MoN2Nb (space group R-3m, rhombohedral) was studied in r²SCAN+rVV10, where its density of states within about 0.2 eV of the Fermi level equals 0.627 states/eV per atom and its mean Fermi velocity equals 5.701 10⁵ m/s.